DFT results

## (2×1) phase of Cl-capped Si(001), reaction AsH3(g) + Cl* → AsH2* + HCl(g) (exchange with a surface group; the two bonds swap partners) at a surface Si atom, calculated in a cell of 2.36 square nanometers
HSE06-D3(BJ)//r²SCAN+rVV10 results
remark: its k-points omit Γ, so the gap may be too wide
calculated pre-reaction bandgap of the thin slab with surface states included: 2.29 eV
vacuum-referenced highest occupied level of the unreacted slab: -6.68 eV
slab LUMO energy relative to vacuum before the reaction step: -4.40 eV
calculated thin-slab band gap including surface states after the reaction and removal of any gaseous product: 2.29 eV
slab HOMO energy vs. vacuum after reaction (any gas-phase product removed): -6.59 eV
slab LUMO energy relative to vacuum after the reaction step (any gaseous product removed): -4.30 eV

## amorphous Si3N4 with 4.3 NH2 and 4.3 NH per nm², etch step (*N)SiF3 + HF(g) + H2O(g) → *NH + H2O(g) + SiF4(g) (HF breaking the last Si-N back bond, with H2O as the proton's relay; once the site has reacted with 2 HF; the site also has a dative bond to *NH2), at the Si that starts bonded to F at 1.61, F at 1.61, F at 1.63, N at 1.72 and N at 2.15 Å, whose 1.72 Å bond breaks, 1.16 nm² cell
HSE06-D3(BJ)//r²SCAN+rVV10 results
remark: its edge-sharing tetrahedra may be unusually reactive; one patch of a glass that a learned potential made; one site of one small amorphous model; the surface is metastable, as it has a lower form
calculated thin-slab band gap including surface states after the reaction step and removal of any gaseous product: 4.46 eV
slab HOMO energy vs. vacuum after reaction, with any gas-phase product removed: -5.30 eV
lowest unoccupied energy level of the slab relative to vacuum after the reaction step and removal of any gaseous product: -0.84 eV

## clean wurtzite ZnO(10-10) surface, etch step HF(g) → F (on 1 Zn) + H (on 1 O) (HF splitting its H-F bond, starting over Zn and O), computational cell spanning 1.34 nm² in the surface plane
r²SCAN+rVV10 results
calculated pre-reaction bandgap of the thin slab with surface states: 1.23 eV
calculated electronic gap of the thin slab model with surface-bound products, counting surface states: 1.25 eV

## non-crystalline SiO2 carrying 4.1 Si-CH3 moieties per nm², etch step (*O)3Si(CH3) + HF(g) → (*O)2SiF(CH3) + *OH (HF breaking the Si-O back bond), at the Si atom initially coordinated to three O at 1.61, 1.64 and 1.66 Å and one C at 1.84 Å, breaking the 1.66 Å bond, 1.45 nm² supercell
HSE06-D3(BJ)//r²SCAN+rVV10 results
remark: one patch of a glass that a learned potential made; one site of one small amorphous model
calculated pre-reaction bandgap of the thin slab with surface states: 6.96 eV
vacuum-aligned HOMO level of the starting slab: -7.94 eV
lowest unoccupied level of the slab relative to the vacuum level before reaction: -0.98 eV
calculated band gap of the thin slab at the transition state, including surface states: 6.91 eV

## H-capped 4H-SiC(000-1), reaction SiH3(g) + H* → SiH4(g) (abstraction by a radical) at a surface C atom, calculated in a cell of 0.98 square nanometers
HSE06-D3(BJ)//r²SCAN+rVV10 results
remark: its k-points omit Γ, so the gap may be too wide
calculated pre-reaction bandgap of the thin slab with surface states included: 3.81 eV
vacuum-referenced highest occupied level of the unreacted slab: -4.56 eV
slab LUMO energy relative to vacuum before the reaction step: -0.75 eV
calculated thin-slab band gap including surface states at the transition state: 2.05 eV
calculated thin-slab band gap including surface states after the reaction and removal of any gaseous product: 1.94 eV
slab HOMO energy vs. vacuum after reaction (any gas-phase product removed): -4.64 eV

## Cl-terminated Ge(111) (one Cl per surface Ge atom), etch step (*Ge)3GeCl + MeOH(g) → (*Ge)3Ge(OCH3) + HCl(g) (MeOH replacing Cl), computational cell spanning 1.25 nm² in the surface plane
r²SCAN+rVV10 results
remark: its k-points omit Γ, so the gap may be too wide
calculated pre-reaction bandgap of the thin slab with surface states: 1.37 eV
calculated band gap of the thin slab at the transition state, including surface states: 1.33 eV
calculated thin-slab band gap including surface states after the reaction step and removal of any gaseous product: 1.38 eV

## AlN(0001) (top-layer Al sites: 75% Al-NH2, 25% Al-NH3), etch step *Al + *NH2 + HF(g) → *Al-F + NH3(g) (HF turning NH2 into NH3), computational cell spanning 1.00 nm² in the surface plane
HSE06-D3(BJ)//r²SCAN+rVV10 results
remark: one edge is a state of the slab's back; the polar slab has an unscreened field
calculated pre-reaction bandgap of the thin slab with surface states: 3.42 eV
vacuum-aligned HOMO level of the starting slab: -5.89 eV
lowest unoccupied level of the slab relative to the vacuum level before reaction: -2.47 eV
calculated thin-slab band gap including surface states after the reaction step and removal of any gaseous product: 3.24 eV
slab HOMO energy vs. vacuum after reaction, with any gas-phase product removed: -5.90 eV
lowest unoccupied energy level of the slab relative to vacuum after the reaction step and removal of any gaseous product: -2.67 eV

## bare α-Al2O3(0001), reaction AlMe3 → AlMe2* + Me* (dissociative adsorption), 1.37 nm² cell
r²SCAN+rVV10 results
calculated pre-reaction bandgap of the thin slab with surface states included: 5.36 eV

## adsorbate-free AlAs(110), reaction SiH4(g) → SiH3* + H* (dissociative adsorption; SiH3 goes to the As atom and H to the Al atom) at two bonded surface atoms (bare Al and bare As), calculated in a cell of 1.36 square nanometers
HSE06-D3(BJ)//r²SCAN+rVV10 results
remark: its k-points omit Γ, so the gap may be too wide
calculated pre-reaction bandgap of the thin slab with surface states included: 2.20 eV
vacuum-referenced highest occupied level of the unreacted slab: -6.00 eV
slab LUMO energy relative to vacuum before the reaction step: -3.80 eV
calculated E_gap (thin slab, incl. surface states, products adsorbed): 2.29 eV

## fluorinated monoclinic ZrO2(-111), with 18.0 F per nm², etch step *ZrF4 + HCl(g) → *ZrF4-Cl + H (on 1 O) (HCl splitting its H-Cl bond), at a site with one Zr that starts bonded to O at 1.97, O at 1.99, O at 2.24, F at 2.02, F at 2.07, F at 2.16 and F at 2.36 Å, 1.33 nm² cell
HSE06-D3(BJ)//r²SCAN+rVV10 results
remark: the surface is metastable, as it has a lower form
calculated pre-reaction bandgap of the thin slab with surface states: 5.85 eV
vacuum-aligned HOMO level of the starting slab: -10.49 eV
lowest unoccupied level of the slab relative to the vacuum level before reaction: -4.64 eV